Calculated properties

compound; system; functional; remark; stable charge across the gap of Si [e]
threefold-coordinated Si atom with one dangling bond and three O neighbours, near the interface between SiO2 and Si(110); 4.3 Å into the a-SiO2 from interface 2; TASK; "one site in one model; shallow levels aren't counted"; 0.00